Calculated properties

Q: What does DFT-r2SCAN give for ScAsO<sub>4</sub> (scandium arsenate) (space group I4<sub>1</sub>/a) (no spin)?
A: The compression modulus is 177 GPa.

Q: What does DFT-r2SCAN give for CaAu5Si (space group P4/mmm)?
A: The compression modulus is 105 GPa.